LC-ωPBE-D3(BJ)/SMD//B3LYP-D4 with no outer waters and a literature proton hydration energy predicts that H⁺ dissociation from aqueous [CrO₂(O₂)(OH)]⁻ to form [CrO₃(O₂)]²⁻ (ligand, in any protonation state: peroxide) (remark: the same calculation in ωB97M-V/SMD missed its lab check; the method's mean absolute error on like measurements is 4.1 log units) has a pK_a at 25 °C of 19.2.

LC-ωPBE-D3(BJ)/SMD//B3LYP-D4 with no outer waters and a literature proton hydration energy predicts that the aqueous equilibrium [MoO2Cl2(OH)(H2O)]⁻ ⇌ [MoO3Cl2(H2O)]²⁻ + H⁺ (remark: the same calculation in ωB97M-V/SMD missed its lab check; the method's mean absolute error on like measurements is 4.1 log units) has a pK_a at 25 °C of 9.1.

ωB97M-V/SMD//B3LYP-D4 with no outer waters and a literature proton hydration energy predicts that [Pd(C₂H₃N₃)(H₂O)₃]²⁺(aq) ⇌ [Pd(C₂H₃N₃)(OH)(H₂O)₂]⁺(aq) + H⁺(aq) (ligand, in any protonation state: 1,2,4-triazole) (remark: this method missed its lab check; the method's mean absolute error on like measurements is 4.1 log units) has a pK_a at 25 °C of -0.4 and a standard Gibbs free energy of reaction at 25 °C of -2.2 kJ/mol.

ωB97M-V/SMD//B3LYP-D4 with 12 explicit outer waters plus a DLPNO-CCSD(T) correction found without them predicts that BiF₂(H₂O)₅+ = BiF₂(OH)(H₂O)₂ + 2 H₂O + H+ (aqueous) (remark: the same calculation in ωB97M-V/SMD missed its lab check; the method's mean absolute error on like measurements is 1.9 log units) has a pK_a at 25 °C of 1.3.

LC-ωPBE-D3(BJ)/SMD//B3LYP-D4 with no outer waters and a literature proton hydration energy gives the aqueous equilibrium [Al(HO2)(H2O)5]²⁺ ⇌ [Al(HO2)(OH)(H2O)4]⁺ + H⁺ (ligand, in any protonation state: peroxide) (remark: the same calculation in ωB97M-V/SMD missed its lab check; the method's mean absolute error on like measurements is 4.1 log units) a pK_a at 25 °C of 2.1.

PBE0-D3(BJ)/SMD//B3LYP-D4 with no outer waters and a literature proton hydration energy predicts that H⁺ dissociation from aqueous [MoO₂(O₂)(OH)]⁻ to form [MoO₃(O₂)]²⁻ (ligand, in any protonation state: peroxide) (remark: the same calculation in ωB97M-V/SMD missed its lab check; the method's mean absolute error on like measurements is 4.1 log units) has a pK_a at 25 °C of 13.2.

ωB97M-V/SMD//B3LYP-D4 with 12 explicit outer waters predicts that the reaction [Co(C₃H₄N₂)(H₂O)₅]³⁺ ⇌ [Co(C₃H₄N₂)(OH)(H₂O)₄]²⁺ + H⁺ in aqueous solution (ligand, in any protonation state: pyrazole) (remark: this method missed its lab check; the method's mean absolute error on like measurements is 1.6 log units) has a pK_a at 25 °C of 0.3 and a standard Gibbs free energy of reaction at 25 °C of 1.6 kJ/mol.

ωB97M-V/SMD//B3LYP-D4 with 12 explicit outer waters gives the solution-phase equilibrium [Fe(C₆H₆O₇)(H₂O)₄]⁺ ⇄ [Fe(C₆H₅O₇)(H₂O)₃] + H⁺ + H₂O (solvent: water) (ligand, in any protonation state: citrate) (remark: this method missed its lab check; the method's mean absolute error on like measurements is 1.6 log units) a pK_a at 25 °C of 2.6 and a standard Gibbs free energy of reaction at 25 °C of 14.6 kJ/mol.

ωB97M-V/C-PCM//B3LYP-D4 with no outer waters and a literature proton hydration energy predicts that the reaction [NbO(C₂O₄)(OH)(H₂O)₂](aq) ⇌ [NbO(C₂O₄)(OH)₂(H₂O)]⁻(aq) + H⁺(aq) (ligand, in any protonation state: oxalate) (remark: the same calculation in ωB97M-V/SMD missed its lab check) has a pK_a at 25 °C of -6.3.

ωB97M-V/SMD//B3LYP-D4 with 12 explicit outer waters gives the reaction [SrF(H₂O)₇]⁺(aq) ⇌ [SrF(OH)(H₂O)₆](aq) + H⁺(aq) (remark: this method missed its lab check; the method's mean absolute error on like measurements is 1.6 log units) a pK_a at 25 °C of 13.2 and a standard Gibbs free energy of reaction at 25 °C of 75.1 kJ/mol.

PBE0-D3(BJ)/SMD//B3LYP-D4 with no outer waters and a literature proton hydration energy gives the aqueous equilibrium HP2O7³⁻ ⇌ P2O7⁴⁻ + H⁺ (ligand, in any protonation state: pyrophosphate) (remark: the same calculation in ωB97M-V/SMD missed its lab check; the method's mean absolute error on like measurements is 3.8 log units) a pK_a at 25 °C of 16.8.

ωB97M-V/SMD//B3LYP-D4 with 12 explicit outer waters predicts that the aqueous equilibrium [Co(C3H3O4)(H2O)5]⁺ ⇌ [Co(C3H2O4)(H2O)4] + H2O + H⁺ (ligand, in any protonation state: malonate) (remark: this method missed its lab check; the method's mean absolute error on like measurements is 1.6 log units) has a pK_a at 25 °C of 0.5 and a standard Gibbs free energy of reaction at 25 °C of 3.1 kJ/mol.

ωB97M-V/SMD//B3LYP-D4 with 12 explicit outer waters predicts that the aqueous equilibrium [Cu(C2HO4)(H2O)5]⁺ ⇌ [Cu(C2O4)(H2O)4] + H2O + H⁺ (ligand, in any protonation state: oxalate) (remark: this method missed its lab check; the method's mean absolute error on like measurements is 1.6 log units) has a pK_a at 25 °C of -4.2 and a standard Gibbs free energy of reaction at 25 °C of -24.2 kJ/mol.

ωB97M-V/SMD//B3LYP-D4 with 12 explicit outer waters predicts that [Al(C₂H₃O₂)(H₂O)₅]²⁺(aq) ⇌ [Al(C₂H₃O₂)(OH)(H₂O)₄]⁺(aq) + H⁺(aq) (ligand, in any protonation state: acetate) (remark: this method missed its lab check; the method's mean absolute error on like measurements is 1.6 log units) has a pK_a at 25 °C of 3.9 and a standard Gibbs free energy of reaction at 25 °C of 22.4 kJ/mol.

ωB97M-V/SMD//B3LYP-D4 with 12 explicit outer waters plus a DLPNO-CCSD(T) correction found without them gives the reaction [MoO₂(C₂O₄)(H₂O)₂](aq) ⇌ [MoO₂(C₂O₄)(OH)(H₂O)]⁻(aq) + H⁺(aq) (ligand, in any protonation state: oxalate) (remark: the same calculation in ωB97M-V/SMD missed its lab check; the method's mean absolute error on like measurements is 1.9 log units) a pK_a at 25 °C of 0.4.

ωB97M-V/C-PCM//B3LYP-D4 with no outer waters and a literature proton hydration energy gives the acid dissociation [Sn(C₃H₄N₂)(H₂O)₃]²⁺ ⇌ [Sn(C₃H₄N₂)(OH)(H₂O)]⁺ + H₂O + H⁺ in water (ligand, in any protonation state: imidazole) (remark: the same calculation in ωB97M-V/SMD missed its lab check) a pK_a at 25 °C of -4.4.

ωB97M-V/SMD//B3LYP-D4 with 12 explicit outer waters predicts that the aqueous equilibrium [Ce(NH3)(H2O)8]⁴⁺ ⇌ [Ce(NH3)(OH)(H2O)7]³⁺ + H⁺ (remark: this method missed its lab check; the method's mean absolute error on like measurements is 1.6 log units) has a pK_a at 25 °C of -1.9 and a standard Gibbs free energy of reaction at 25 °C of -10.7 kJ/mol.

PBE0-D3(BJ)/SMD//B3LYP-D4 with no outer waters and a literature proton hydration energy gives the aqueous equilibrium [Sn(OH)5(H2O)]⁻ ⇌ [Sn(OH)6]²⁻ + H⁺ (remark: the same calculation in ωB97M-V/SMD missed its lab check; the method's mean absolute error on like measurements is 4.1 log units) a pK_a at 25 °C of 13.2.

ωB97M-V/SMD//B3LYP-D4 with 12 explicit outer waters predicts that the aqueous equilibrium [OsO4] + H2O ⇌ [OsO4(OH)]⁻ + H⁺ (remark: this method missed its lab check; the method's mean absolute error on like measurements is 1.6 log units; a relaxation didn't converge) has a pK_a at 25 °C of 12.8 and a standard Gibbs free energy of reaction at 25 °C of 72.8 kJ/mol.

ωB97M-V/SMD//B3LYP-D4 with no outer waters and a literature proton hydration energy predicts that the aqueous equilibrium [In(C6H5O7)(H2O)3] ⇌ [In(C6H5O7)(OH)(H2O)2]⁻ + H⁺ (ligand, in any protonation state: citrate) (remark: this method missed its lab check; the method's mean absolute error on like measurements is 4.1 log units) has a pK_a at 25 °C of 3.2 and a standard Gibbs free energy of reaction at 25 °C of 18.2 kJ/mol.

ωB97M-V/C-PCM//B3LYP-D4 with no outer waters and a literature proton hydration energy predicts that the aqueous equilibrium [Fe(C5H7O2)(H2O)4]²⁺ ⇌ [Fe(C5H7O2)(OH)(H2O)3]⁺ + H⁺ (ligand, in any protonation state: acetylacetonate) (remark: the same calculation in ωB97M-V/SMD missed its lab check) has a pK_a at 25 °C of -6.9.

r2SCAN-D4/SMD//B3LYP-D4 with 12 explicit outer waters gives the aqueous equilibrium [MoOF(OH)2(H2O)2] ⇌ [MoOF(OH)3]⁻ + H2O + H⁺ (remark: the same calculation in ωB97M-V/SMD missed its lab check; the method's mean absolute error on like measurements is 2.6 log units) a pK_a at 25 °C of 6.0.

r2SCAN-D4/SMD//B3LYP-D4 with 12 explicit outer waters gives the reaction [TaO(OH)₃(H₂O)₂](aq) ⇌ [TaO(OH)₄(H₂O)]⁻(aq) + H⁺(aq) (remark: the same calculation in ωB97M-V/SMD missed its lab check; the method's mean absolute error on like measurements is 2.6 log units) a pK_a at 25 °C of 6.4.

ωB97M-V/C-PCM//B3LYP-D4 with no outer waters and a literature proton hydration energy predicts that the reaction [Ir(OH)₃(H₂O)₃](aq) ⇌ [Ir(OH)₄(H₂O)₂]⁻(aq) + H⁺(aq) (remark: the same calculation in ωB97M-V/SMD missed its lab check) has a pK_a at 25 °C of 12.2.

PBE0-D3(BJ)/SMD//B3LYP-D4 with no outer waters and a literature proton hydration energy gives the aqueous equilibrium H3PO2 ⇌ H2PO2⁻ + H⁺ (ligand, in any protonation state: hypophosphite) (remark: the same calculation in ωB97M-V/SMD missed its lab check; the method's mean absolute error on like measurements is 3.8 log units) a pK_a at 25 °C of 4.0.

ωB97M-V/C-PCM//B3LYP-D4 with no outer waters and a literature proton hydration energy gives the aqueous equilibrium [NbO(OH)2(H2O)3]⁺ ⇌ [NbO(OH)3(H2O)2] + H⁺ (remark: the same calculation in ωB97M-V/SMD missed its lab check) a pK_a at 25 °C of -4.2.

PBE0-D3(BJ)/SMD//B3LYP-D4 with 12 explicit outer waters predicts that the reaction [Zn(SO₄)(H₂O)₅](aq) ⇌ [Zn(SO₄)(OH)(H₂O)₄]⁻(aq) + H⁺(aq) (ligand, in any protonation state: sulfate) (remark: the same calculation in ωB97M-V/SMD missed its lab check; the method's mean absolute error on like measurements is 2.2 log units) has a pK_a at 25 °C of 6.8.

r2SCAN-D4/SMD//B3LYP-D4 with no outer waters and a literature proton hydration energy gives the aqueous equilibrium [RuF2(H2O)4]⁺ ⇌ [RuF2(OH)(H2O)3] + H⁺ (remark: the same calculation in ωB97M-V/SMD missed its lab check; the method's mean absolute error on like measurements is 4.0 log units) a pK_a at 25 °C of 2.8.

ωB97M-V/SMD//B3LYP-D4 with 12 explicit outer waters gives the aqueous equilibrium [Zn(C6H5O7)(H2O)3]⁻ ⇌ [Zn(C6H5O7)(OH)(H2O)]²⁻ + H2O + H⁺ (ligand, in any protonation state: citrate) (remark: this method missed its lab check; the method's mean absolute error on like measurements is 1.6 log units) a pK_a at 25 °C of 13.5 and a standard Gibbs free energy of reaction at 25 °C of 77.0 kJ/mol.

r2SCAN-D4/SMD//B3LYP-D4 with 12 explicit outer waters gives the solution-phase equilibrium [Ce(HO₂)₂(H₂O)₅]⁺ ⇄ [Ce(HO₂)₂(OH)(H₂O)₃] + H⁺ + H₂O (solvent: water) (ligand, in any protonation state: peroxide) (remark: the same calculation in ωB97M-V/SMD missed its lab check; the method's mean absolute error on like measurements is 2.6 log units; Ce's f orbital was held fixed, which can move it by several kJ/mol) a pK_a at 25 °C of 10.3.

ωB97M-V/SMD//B3LYP-D4 with 12 explicit outer waters predicts that the aqueous equilibrium [Ru(C2H3N3)(H2O)5]²⁺ ⇌ [Ru(C2H2N3)(H2O)5]⁺ + H⁺ (ligand, in any protonation state: 1,2,4-triazole) (remark: this method missed its lab check; the method's mean absolute error on like measurements is 1.6 log units) has a pK_a at 25 °C of 5.2 and a standard Gibbs free energy of reaction at 25 °C of 29.9 kJ/mol.

r2SCAN-D4/SMD//B3LYP-D4 with no outer waters and a literature proton hydration energy gives the dissociation equilibrium [ZrCl(OH)(H₂O)₆]²⁺ ⇄ H⁺ + [ZrCl(OH)₂(H₂O)₃]⁺ + 2 H₂O in aqueous medium (remark: the same calculation in ωB97M-V/SMD missed its lab check; the method's mean absolute error on like measurements is 4.0 log units) a pK_a at 25 °C of -5.1.